Computed values

| crystal | symmetry | system | theory | remark | energy of substitution [eV] |
|---|---|---|---|---|---|
| hexagonal BaNi2Al9 | #191 | Sn_Al center (2-fold site), 1 in 18 | r²SCAN | - | 1.3 |
| monoclinic Ag2HgSnS2Se2 | #5 | Br_S center, 1 in 8 | MS2 | doubtful: it includes the strain energy of another functional's geometry | 0.2 |